DFT results

[r²SCAN shifted to the HSE06 gap] SrMg3SiN4 (space group I41/a, No. 88): long-wavelength refractive index = 2.10, ε∞ = 4.42, index of refraction at 589 nm = 2.17, long-wavelength birefringence = 0.053, birefringence at 589 nm = 0.066, Abbe number = 23